Computed values

Compound & Symmetry & System & Theory & Remark & Result \\
\hline
iron & #229 & decohesion at a (100) layer of phosphorus atoms substituting for iron, 3.22 P atoms/nm² (1 per 4 primitive surface cells), charge-neutral supercell, cleaved between atomic layers 1.39 Å apart & r2SCAN on rescaled PBEsol geometries & not checked against measurements & relaxed work of separation W$_{sep}$ (both surfaces combined) 4.34 J/m² \\
rhodium metal & #225 & decohesion at a (111) layer of scandium atoms substituting for rhodium, 4.0 Sc atoms/nm² (1 per 4 primitive surface cells), charge-neutral supercell, cleaved between atomic layers 2.19 Å apart & r2SCAN meta-GGA & not checked against measurements; r2SCAN probably overstates the clean faces' magnetism & relaxed work of separation W$_{sep}$ (both surfaces combined) 4.39 J/m² \\
Cu & Fm-3m & cleavage through a sheet of Ag on Cu sites in the (100) plane, 3.92 Ag per nm² or 1 per 4 primitive cells of the plane, neutral cell, cut between atomic planes 1.79 Å apart & r2SCAN+rVV10 on r2SCAN geometries & not checked against measurements & relaxed work of separation W$_{sep}$ (both surfaces combined) 3.65 J/m² \\
molybdenum & #229 & decohesion at a (100) layer of manganese atoms substituting for molybdenum, 2.52 Mn atoms/nm² (1 per 4 primitive surface cells), charge-neutral supercell, cleaved between atomic layers 1.58 Å apart & PBEsol on rescaled r2SCAN geometries & not checked against measurements; may be of another magnetic state & relaxed work of separation W$_{sep}$ (both surfaces combined) 6.72 J/m² \\
hafnium nitride & #225 & (111) cleavage, cleaved between atomic layers 1.31 Å apart, one surface N-terminated and the other Hf-terminated & r2SCAN meta-GGA & not checked against measurements; r2SCAN probably overstates the clean faces' magnetism & relaxed cleavage energy (sum over both faces, 1×1 cell) 5.37 J/m²; unrelaxed work of separation (both surfaces combined) 9.35 J/m²; theoretical cohesive strength for rigid-block separation 56.5 GPa; opening displacement at peak traction 0.72 angstrom; ideal work of separation per severed bond (no relaxation) 1.72 eV \\
indium nitride & #186 & (10-10) cleavage, hexagonal wurtzite, split between atomic layers originally 2.05 Å apart, In and N in both surface layers & PBEsol on rescaled r2SCAN geometries & not checked against measurements & relaxed cleavage energy (sum over both faces, 1×1 cell) 2.73 J/m²; unrelaxed work of separation (both surfaces combined) 3.26 J/m²; ideal cleavage strength (rigid separation, estimated at the opening where the r2SCAN stress peaks) 24.4 GPa \\
tantalum nitride & #189 & (10-10) cleavage, ε-phase, cleavage through a 1.50 Å interlayer gap giving mixed Ta–N and pure Ta terminations & PBEsol on rescaled r2SCAN geometries & not checked against measurements; may be of another magnetic state; may depend on the slab's thickness & relaxed cleavage energy (sum over both faces, 1×1 cell) 6.68 J/m² \\
silicon carbide & #216 & (100) cleavage, cleaved across a 1.09 Å interlayer gap, one face Si-terminated and the other C-terminated, surface reconstruction in a 4.35 Å × 4.35 Å supercell & PBEsol on rescaled r2SCAN geometries & not checked against measurements; may depend on the slab's thickness & relaxed W$_{sep}$ (two-surface total, lowest-energy r2SCAN geometry found) 6.80 J/m² \\